Calculated properties

Q: What does transition-state theory on optB88-vdW//r2SCAN+rVV10 give for MoO2Cl2 adsorbed on a full inhibitor layer of ethanol (bound by EtOH + OH* → C2H5O* + H2O; 4.7 per nm²) on amorphous Ta2O5 with 4.7 OH per nm² (1.27 nm² cell, gas at 10 Pa) (remark: not checked against measurements; one patch of a glass that a learned potential made; the slab has a lower form; with estimated vibrations)?
A: The log10 of the fractional coverage of physisorbed or chemisorbed intact molecules in equilibrium with the gas at 400 °C, not counting reactions is -8.0.

Q: What does RPBE ΔSCF on r2SCAN+rVV10 geometries give for a C atom (in CH3; bonded to 3 H, and to 3 Mo of the surface) of reacted SiMe3(NMe2) (split into C4H12NSi (on Mo) and CH3 (on Mo)) on clean Mo(110) surface (adsorbate coverage of 0.89 per nm²) (remark: its lab check passed, but had no case like this; other products may be lower)?
A: The C 1s core-level binding energy relative to EF (calibrated against one experimental peak) is 284.30 eV.